Calculated properties

Calculations on the reaction AsH3(g) → AsH2* + H* (dissociative adsorption; AsH2 goes to the Ga atom and H to the N atom) at two top atoms that face each other across a trough (bare Ga and bare N) on adsorbate-free GaN(10-10) (slab model with a 1.32 nm² lateral cell) with r2SCAN+rVV10 (remark: this method missed its lab check on barriers) yield an activation barrier from the adsorbed state of 0.24 eV, a saddle-point energy relative to the separated reactants of -0.63 eV and a reverse barrier of 1.38 eV.

With optB86b-vdW on r2SCAN geometries, we obtain for interstitial Cr in Ti5Si3 in P63/mcm a μ(Cr) of 1.17 Bohr magnetons.

Calculations on Al_Y–O_i in cubic yttrium sesquioxide in Ia-3 (lowest-energy configuration for each charge state) with HSE06 (remark: not checked against measurements) yield a minimum principal component of the elastic dipole tensor for q = 0 (positive = expansive) of -8.8 eV, a P_2 (q = 0), elastic dipole tensor eigenvalue with P_1 ≤ P_2 ≤ P_3 (positive for expansion) of -7.3 eV and a largest principal value of the elastic dipole tensor in charge state 0 (positive for lattice expansion) of -3.2 eV.

Calculations on an O atom (bonded to 3 In; to 4 In without the defect; 3.91 Å from the defect) at interstitial H (charge +1; as a hydroxyl; nearest metals In at 2.4 Å, In at 2.6 Å, In at 2.7 Å, In at 2.8 Å and In at 3.1 Å) in amorphous phase of In-Ga-Zn-O with 10:1:1 cation stoichiometry with r2SCAN (remark: such values missed their lab check; a learned potential made the glass) yield a ¹⁷O quadrupole coupling C_Q (eQV_zz/h) of 3.94 MHz and an EFG tensor asymmetry of 0.22.

With r2SCAN+rVV10, we obtain for P_Te in cubic ordered Mg0.75Cd0.25Te in P-43m (alloy with ordered site occupancies) a number of unpaired electrons per defect of charge +1 of 0.0, a number of unpaired electrons per defect of charge 0 of 1 and a number of unpaired electrons per defect of charge -1 of 0.0.

With r2SCAN, we obtain for t-phase HfO2 (space group P42/nmc) with 12.5 cation% Ce (film constrained in plane to the (001) net of the polar phase, biaxially strained by -2%, own lowest-energy orientation, alloy modeled by one Hf28Ce4O64 SQS) (remark: not checked against measurements; the tetragonal cell is distorted, and is tetragonal only on average; the cell is held, and may deform if free) a mean optical dielectric constant of 4.98.

With HSE06, we obtain for Al_i in B1 magnesium monoxide (charge state +1) an on-site force constant of Al along the softest direction of 21.1 eV/Å², an intermediate principal on-site spring constant k_mid of aluminum of 21.1 eV/Å² and an on-site IFC of Al (stiffest axis) of 29.7 eV/Å².

Calculations on Ta on Al's site in α-Al2O3 in R-3c (charge -3, spin 1/2, about C1 symmetry, nucleus: O with 3 Al at 1.75 to 1.89 Å and 1 Ta at 2.10 Å, 2.1 Å from the atom with the most spin) with r2SCAN on HSE06 geometries (remark: this charge is never the stable one; in a test radical the isotropic part was over 25% off the all-electron value) yield a ¹⁷O hyperfine coupling (A_xx + A_yy + A_zz)/3 of -8.51 MHz and an axial component of the ¹⁷O hyperfine tensor, (A∥ − A_iso)/2 of -7.54 MHz.

Calculations on aqueous [Au(HSO4)(H2O)3]²⁺ (square planar, singlet, ligand bound by 1 sulfuryl O, protonated at sulfuryl O; ligand, in any protonation state: sulfate) with B3LYP-D4/C-PCM with 12 explicit outer waters yield a mean d(Au–Osulfuryl) of 2.014 Å, a mean Au–O(H2O) bond length of 2.005 Å, a number of H-bonds donated by the solute to the outer waters of 6 and a number of HOH···solute hydrogen bonds from the outer waters of 1.

With rev-vdW-DF2, we obtain for SiH3CH3* → CH3* + SiH3* on tetragonal MoSi2(112) (Si-terminated) with 5.6 I/nm² preadsorbed (slab area 1.24 × 10⁻¹⁴ cm² per cell) (remark: this method missed its lab check on clean surfaces' barriers; the barrier may be far too high, as the path may not begin at the reactant's lowest pose; the surface itself rearranges; the layer rearranges into a higher form than its reference, and a lower one may exist; the search may have missed a lower arrangement of the layer) an E_TS − E(gas-phase reactant) of 1.92 eV.

With DD-r2SCAN, we obtain for Ti_Hf–V_Si in tetragonal HfSiO4 (hafnium(IV) silicate) in I4_1/amd (lowest-energy configuration for each charge state) (remark: not checked against measurements) a V_rel (q = -3, E_F = VBM) of 6.2 Å3 and a defect relaxation volume in charge state -3 at E_F = E_CBM of -5.5 Å3.

With r2SCAN+rVV10, we obtain for the reaction Mn* + 2 Cl* + NH3(g) → Mn vacancy + MnCl(NH2)(g) + HCl(g) at a top Mn atom (originally bonded to 5 Cl) on MnCl2(10-14) surface (periodic surface cell, 1.58 nm² in area) (remark: this method missed its lab check on which materials etch) an overall reaction energy per atom removed of 4.14 eV.

Calculations on CN adsorbed on Al/Cu-terminated θ-CuAl2(101) with RPBE//rev-vdW-DF2 (remark: the same calculation in rev-vdW-DF2 missed its lab check) yield a formation energy E_f with respect to gaseous CH4, NH3 and H2 of 2.80 eV.

Calculations on the recoil ejection of F from the surface of H-passivated Si(111) (initially one H per top-layer Si) with HF added at a coverage of 2.6 nm⁻² (outermost F atom with 1 F-Si bond to the surface, recoil along the outward surface normal, 1.15 nm² cell, 0 K) with r2SCAN (remark: Bader's method divides the host's own bonds unreliably) yield a pre-recoil average Bader net charge of the silicon atoms bonded to it of 2.08 e.

Calculations on a Zn atom (bonded to 5 O at 2.00 to 2.22 Å) in amorphous In-Zn oxide (In:Zn = 1:2) (defect-free, quenched sample 7) with r2SCAN with semicore states (remark: such values missed their lab check; a learned potential made the glass) yield a QCC C_Q for Zn-67 of 11.2 MHz.

Calculations on γ-polytype InSe (R3m) where P occupies 2% of the Se sites, dopant density 3.4 × 10²⁰ cm⁻³ (bulk layered, fixed cell of the undoped crystal (r2SCAN+rVV10), periodic neutral dopants, lower-half site (along z) with 3 In nearest neighbors, 3m site, SOC excluded) with r2SCAN on r2SCAN+rVV10 geometries (remark: not checked against measurements; another form is close in energy, and other methods may prefer it) yield a Fermi energy below the valence band edge for jellium doping of the pure host to the same hole density of 0.239 eV.